At the r2SCAN, with a whole hole level, CuPO3F (P-1) shows a cross-section at the first peak of the O K edge with a whole hole of 0.138 Mb, a first peak of the O K edge with a whole hole of 530.87 eV, a first inflection of the O K edge with a whole hole of 530.2 eV and a tallest peak of the O K edge with a whole hole of 538.0 eV.

According to HSE06, Li3Ni5O10 (P1) has a free path beyond which half of the heat is carried at 300 K by the Boltzmann equation in HSE06 of 31.1 nm and a share of the heat-carrying phonons' scattering that is by four-phonon collisions at 300 K by the Boltzmann equation in HSE06 of 9.2 %.